DFT results

We ran r2SCAN+rVV10 on Ru5Rh7 in Amm2 and found that its density is 12.57 g/cm³, its energy above competing phases is 17 meV/atom, its cohesive energy is 6.17 eV/atom and its states at Fermi level is 1.16 per eV per atom.